With RPBE, we obtain for a Ga dangling bond with two As and one O back-bond near the Al2O3/Ga-terminated GaAs(001) interface (0.8 Å into the GaAs from interface 1, the upper cation-terminated (001) face of GaAs against Al2O3, total charge 0, reaction: Ga-H → bare Ga + H in a nearby bond) (remark: one path at one site in one model; the bonds that change differ from those named; not checked against measurements) a reaction energy (final less initial state) of 1.33 eV.
With RPBE//rev-vdW-DF2, we obtain for adsorbed CH3C(C)C(CH2)(CH3)O on Ru(0001) (remark: the same calculation in rev-vdW-DF2 missed its lab check) a formation energy (against CH4(g), H2O(g) and H2(g)) of 7.04 eV.
With ωB97M-V/C-PCM//B3LYP-D4, we obtain for hydrolytic cleavage of the silicon–oxygen bond of the SiO2 model compound Si(OH)2F-OSi(OH)3 facilitated by aqueous NH3 (explicit solvation by 3 further H2O, 1 mol dm⁻³ etchant, by an associative mechanism) (remark: this method missed its lab check; the change with temperature is unreliable) a log10 of the Eyring rate per bond in s⁻¹ (80 °C, 1 mol/L of etchant) of 4.5.
Calculations on Cl⁺ fragment ion production via e⁻ + HfCl2I → HfClI + Cl⁺ + 2e⁻ in the gas phase with PBE0-D3(BJ)//ωB97X-D3(BJ) (remark: not checked against measurements) yield a thermochemical threshold energy at 0 K of 18.22 eV.
With LAK with a full core hole on r²SCAN geometries, we obtain for an O atom (neighbours In at 2.08 Å (which has 6 O), In at 2.16 Å (5 O), In at 2.26 Å (5 O), In at 2.26 Å (6 O)) in amorphous indium gallium zinc oxide with an atomic ratio of In:Ga:Zn = 2:1:1 (sample 3, generated by quenching, no defect introduced, smeared by 1 eV, energy axis anchored to the peak position measured for ZnO) (remark: such values missed their lab check; a learned potential made the glass) an onset of the O K-edge absorption (where the cross-section reaches 0.25 Mb) of 531.38 eV, a centroid of the O K-edge absorption (over 528 to 548 eV) of 538.20 eV, a peak energy of the O K-edge absorption (1st of 3 peaks) of 532.9 eV, a peak energy of the O K-edge absorption (2nd of 3 peaks) of 536.1 eV and a peak energy of the O K-edge absorption (3rd of 3 peaks) of 538.4 eV.
Calculations on the reaction Ta(NtBu)(NMe2)3 → C10H26N4Ta* + H* (by C-H scission; Ta(NtBu)(NMe2)3 = (tert-butylimido)tris(dimethylamido)tantalum) on clean W(110) (at a gas pressure of 10 Pa, in a 1.13 nm² simulation cell) with transition-state theory on rev-vdW-DF2//r²SCAN+rVV10 (remark: this method missed its lab check on sticking probabilities; with estimated vibrations) yield a log10 of the net rate per site in s⁻¹, ignoring competing reactions (150 °C) of 4.1, a log10 of the net rate per site in s⁻¹, ignoring competing reactions (250 °C) of 4.1, a log10 of the net rate per site in s⁻¹, ignoring competing reactions (350 °C) of 4.0 and a log10 of the net rate per site in s⁻¹, ignoring competing reactions (450 °C) of 4.0.
Calculations on the reaction Si-N + H2S → Si-SH + H-N of one molecule with one Si-N bond in Si3N4 glass (product side, one reacting bond of 1.78 Å picked for a low-energy TS, attacked Si centre bearing 4 N, departing N bearing 3 Si at 108° and 112° to the reacting bond) with r²SCAN+rVV10 (remark: a learned potential made the glass; other bonds change too; the molecule splits at another bond first; the attacked bond doesn't fully break) yield a Bader charge of the attacked Si of 3.00 e, a Bader charge of the leaving N of -2.02 e, a Bader charge of the molecule's S of -0.68 e and a Bader charge of the transferred H of 0.46 e.
Calculations on a Mo adatom on Pt(111) (no reaction with the surface) with r²SCAN+rVV10 (remark: this method missed its lab check; the program warned about an electronic state) yield a binding energy against the free atom (positive if bound) of 4.50 eV.
With PBE0-D3(BJ), we obtain for the gas-phase reaction Al(N(CH3)2)2(CH3) → AlH(N(CH3)2)(CH3) + CH3NCH2 a magnitude of the transition state's imaginary frequency of 509 cm-1, a C-H distance in the transition state (breaking bond) of 1.758 Å, a Al-N distance in the transition state (breaking bond) of 2.013 Å and a Al-H distance in the transition state (forming bond) of 1.708 Å.
With transition-state theory on rev-vdW-DF2//r²SCAN+rVV10, we obtain for the reaction [C4H4N]* + Hf(NMe2)4 → NMe2* + [C4H4N]Hf(NMe2)3* (Hf(NMe2)4 = tetrakis(dimethylamido)hafnium) at a full inhibitor layer of pyrrole (bound by pyrrole → C4H4N* + ½ H2; 4.0 per nm²) on clean Cu(111) (at a gas pressure of 10 Pa, in a 1.48 nm² simulation cell) (remark: not checked against measurements; a product has no bond to the surface, and might desorb; the product can fall back, so it assumes a further step that takes 1 s; with estimated vibrations) a log10 of the net rate per site in s⁻¹, ignoring competing reactions (150 °C) of -20.3, a log10 of the net rate per site in s⁻¹, ignoring competing reactions (250 °C) of -18.5 and a log10 of the net rate per site in s⁻¹, ignoring competing reactions (350 °C) of -18.5.
With DD-PBE0, we obtain for interstitial hydrogen in amorphous gallium zinc oxide (Ga:Zn = 1:1) (N = 162 atoms, sample 3) (remark: a learned potential made the glass; not checked against measurements) a transition level below conduction band (+1/-1, between each charge's most stable site, counting only the hydride at -1) of 0.46 eV and a transition level below conduction band (+1/-1, between each charge's most stable site) of 0.46 eV.
With r²SCAN+rVV10, we obtain for the reaction OH(surface) + HF(g) → F(surface) + H2O(g) on GaN(0001) (initially 0.75 ML OH + 0.25 ML H2O filling the Ga top sites) with 1.0 F atoms per nm² in place of OH (1.05 nm² supercell) (remark: not checked against measurements; the polar slab has an unscreened field; the starting surface has a lower form) a mean reaction energy (from zero up to this coverage) of -0.37 eV.
With DD-RSH-CAM, we obtain for interstitial Zn in Si2ON2 in Cmc21 (remark: a lower state may be missing; a further charge may be stable; this method missed its lab check) a highest stable charge of 2 e.
With rev-vdW-DF2//r²SCAN+rVV10, we obtain for the reaction GeH3CH3(g) → GeH2CH3* + H* (dissociative adsorption) at two neighbouring rebonded atoms at a step's foot (bare Si and bare Si) on H-covered Si(001)-(2×1) with rebonded SB step edges, apart from the reacting sites (4.73 nm² supercell) (remark: r2SCAN+rVV10 missed its lab check on barriers) an activation barrier (from the adsorbed state) of 0.09 eV, a transition-state energy (relative to the separated reactants) of -0.50 eV, a reverse barrier of 2.16 eV and an overall barrier (largest rise from any state to a later one) of 0.09 eV.
With optB88-vdW//rev-vdW-DF2, we obtain for the elementary step CCOH* + * → CCO* + H* on Rh(211) (remark: not checked against measurements) a reaction energy (each species adsorbed separately) of -0.14 eV.
With scalar-relativistic MP2, we obtain for an isolated pair of neutral Al and Sn atoms (lowest electronic state found, classical scattering by the repulsive part of the potential, by centre-of-mass energy) (remark: not checked against measurements) a momentum-transfer cross section (at 100 eV) of 3.82 Å², a momentum-transfer cross section (at 300 eV) of 2.32 Å² and a momentum-transfer cross section (at 1000 eV) of 1.18 Å².